Calculated properties

When a neutral gallium antisite on the magnesium site (Ga_Mg) in Ga3Ru2Mg3 (space group P-62m) (24-atom supercell, referenced to the pure elements) is calculated with PBEsol, the formation energy is -0.12 eV.
When a neutral Al vacancy in CsAlCl4 (space group Pnma) (24-atom cell, from the pure elements) is calculated with r2SCAN+D3(BJ)-ATM (remark: doubtful: the cell, or its vacuum, may be too small for this result), the formation energy is 8.49 eV.
When a neutral vacant magnesium site (Va_Mg) in Ca2MgSbBi (space group Cmc2_1) (30-atom supercell, referenced to the pure elements) is calculated with PBEsol, the formation energy is 1.86 eV.
We ran PET-OMat-S (machine-learned potential) on a neutral vacant antimony site (Va_Sb) in SrSbO2Cl (space group Cmcm) (30-atom supercell, referenced to the pure elements) and found that its formation energy is 5.39 eV.
When a neutral In-on-W antisite in Ti4WIn3 (space group P4/mmm) (32-atom cell, from the pure elements) is calculated with r2SCAN, the formation energy is 0.20 eV.
We ran MACE-MPA-0+D3(BJ) (machine-learned potential) on a neutral silver self-interstitial (Ag_i) in silver metaborate (space group C2/m) (32-atom supercell, referenced to the pure elements) and found that its formation energy is 1.60 eV.
When a neutral Ca-on-Pd antisite in Ca3Pd2As4 (space group C2/m) (36-atom cell, from the pure elements) is calculated with PBEsol, the formation energy is 0.63 eV.
We ran r2SCAN on a neutral vacant zirconium site (Va_Zr) in ordered Hf0.75Zr0.25O2 (space group Pm) (48-atom supercell, referenced to the pure elements) and found that its formation energy is 16.07 eV.
When a neutral Sr-on-Sb antisite in BaSrAgSb (space group F-43m) (32-atom cell, from the pure elements) is calculated with r2SCAN, the formation energy is 4.00 eV.
When a neutral vacant germanium site (Va_Ge) in SrGeN2 (space group I-42d) (32-atom supercell, referenced to the pure elements) is calculated with r2SCAN, the formation energy is 7.63 eV.
When a neutral rhodium antisite on the silicon site (Rh_Si) in Al3RhMg3Si2 (space group P31m) (54-atom supercell, referenced to the pure elements) is calculated with BEEF-vdW (remark: doubtful: it includes the strain energy of another functional's geometry), the formation energy is -1.14 eV.
We ran LDA on a neutral vacant oxygen site (Va_O) (4-fold site) in ZrBi2CaO6 (space group R3) (30-atom supercell, referenced to the pure elements) (remark: doubtful: it includes the strain energy of another functional's geometry) and found that its formation energy is 4.20 eV.
We ran HSE06 on a neutral Ga vacancy (next to 4 N) in Ga3N2P (space group I-4m2) (30-atom cell, from the pure elements) (remark: doubtful: it includes the strain energy of another functional's geometry) and found that its formation energy is 5.88 eV.
We ran PBEsol on a neutral vacant nitrogen site (Va_N) in Mo2TaN3 (space group P-31m) (36-atom supercell, referenced to the pure elements) and found that its formation energy is 2.35 eV.
We ran HSE06 on a neutral vacant copper site (Va_Cu) in Ga3CuBa (space group I4mm) (25-atom supercell, referenced to the pure elements) (remark: doubtful: it includes the strain energy of another functional's geometry) and found that its formation energy is 0.89 eV.
We ran SevenNet-0 (machine-learned potential) on a neutral vacant yttrium site (Va_Y) (site 2 of 2) in Y3LaTe4 (space group Cmmm) (32-atom supercell, referenced to the pure elements) and found that its formation energy is 0.31 eV.